First-principles data

Lu2C2N4O [C2/c], -1.5% biaxial strain in the (001) plane / HSE06 hybrid DFT / theoretical min. direct gap: 5.141 eV / E_strain: 4.178 meV/atom / ⟨σ∥⟩ (tension positive): -3.737 GPa